DFT results

We ran r²SCAN+U on K2SrCu(NO2)6 [Fmmm, No. 69] and found that its first-neighbor distance r(N–O) is 1.24 angstrom, its first-neighbor distance r(Cu–N) is 2.04 angstrom, its first-neighbor distance r(Sr–O) is 2.69 angstrom and its first-neighbor distance r(K–O) is 3.03 angstrom.
We ran DFT-r2SCAN on Mn2RuIr6 [P-1, No. 2] and found that its magnitude of m_s(Mn) with SOC is 3.41 μ_B.